DFT results

At the r2SCAN level, Pd8TeSe (C2) (+2% (001) biaxial strain) shows a density of states within about 0.2 eV of the Fermi energy of 0.620 states/eV per atom, an elastic strain energy of 2.114 meV per atom and an avg. in-plane stress (+ = tension) of 1.079 GPa.
At the OFR2 level, ScZnAlSn (Pmmm) shows a density of states within about 0.2 eV of the Fermi energy of 0.415 states/eV per atom and an avg. Fermi velocity v_F of 6.309 10⁵ m/s.
According to PBEsol, SrRhF6 (R-3m) has a density of states within about 0.2 eV of the Fermi energy of 0.834 states/eV per atom, an electron spin polarization in an energy window around E_F of -96.91 % and a largest atomic spin magnetic moment of 0.572 μB.
According to N12, CaMgCo4 (F-43m) (uniaxial strain ε = -0.75% along [001]) has a density of states within about 0.2 eV of the Fermi energy of 1.381 states/eV per atom, an electron spin polarization in an energy window around E_F of -67.19 % and a largest atomic spin magnetic moment of 1.367 μB.
At the LDA (VWN) level, SbSiSe (P4/nmm) shows a density of states within about 0.2 eV of the Fermi energy of 0.577 states/eV per atom.
According to PBEsol, TiVO3 (Pm-3m) (remark: not the ground state) has a density of states within about 0.2 eV of the Fermi energy of 0.772 states/eV per atom, an electron spin polarization in an energy window around E_F of 99.29 % and a largest atomic spin magnetic moment of 2.713 μB.
At the TM level, Ni2Cu2Al3 (I4mm) (-2.4% (001) biaxial strain) shows a density of states within about 0.2 eV of the Fermi energy of 0.323 states/eV per atom.
According to r²SCAN-L, Au4TeO5 (I4mm) has a density of states within about 0.2 eV of the Fermi energy of 0.298 states/eV per atom.
At the TPSS level, SnSbSe2 (P2_1/m) (-1.5% (001) biaxial strain) shows a density of states within about 0.2 eV of the Fermi energy of 0.185 states/eV per atom.
At the HSE06 level, CaAuHg3 (I4mm) shows a density of states within about 0.2 eV of the Fermi energy of 0.387 states/eV per atom, a C11 of 34.08 GPa, a C12 of 51.40 GPa, a C13 of 39.87 GPa, a C33 of 75.62 GPa and a C44 of 12.32 GPa.
At the v2-sregTM level, PdNi2Si2 (I4/mmm) (pressure: 4 GPa) shows a density of states within about 0.2 eV of the Fermi energy of 0.599 states/eV per atom.
According to mBEEF, cubic LaTiO3 (Pm-3m) (pressure: 8 GPa) has a density of states within about 0.2 eV of the Fermi energy of 0.412 states/eV per atom.
At the LDA level, IrNi5Cu4 (P4/mmm) shows a density of states within about 0.2 eV of the Fermi energy of 1.368 states/eV per atom.
At the BLYP level, ZrTi2V6 (C2/m) (pressure: 5 GPa) shows a density of states within about 0.2 eV of the Fermi energy of 1.553 states/eV per atom.
At the LDA level, Nb2C (P-3m1) shows a density of states within about 0.2 eV of the Fermi energy of 0.497 states/eV per atom.
According to PBEsol, Ag2S3 (Immm) has a density of states within about 0.2 eV of the Fermi energy of 0.418 states/eV per atom.